1. Al2GaInN4 in Pmm2, neutral gallium monovacancy, 32 atoms per supercell: GGA-PBEsol net spin magnetisation per cell 3 μ_B, largest atomic spin magnetic moment 0.462 μ_B
2. Al3Ga2P3As2 in Cm, neutral gallium monovacancy (next to 2 As and 2 P), 30 atoms per supercell: r²SCAN (remark: doubtful: the moment doesn't fit the electron count, so bands are partly filled on this k-mesh) net spin magnetisation per cell 2.687 μ_B, largest atomic spin magnetic moment 0.209 μ_B
3. M'-YTaO4 in P2/c, neutral Y-on-Ta antisite, 24-atom cell: GGA-PBEsol (remark: doubtful) net spin magnetisation per cell 2 μ_B
4. AlN, carbon dopant on a nitrogen site, with 6.25% carbon: r²SCAN net spin magnetisation per cell 1 μ_B, largest atomic spin magnetic moment 0.366 μ_B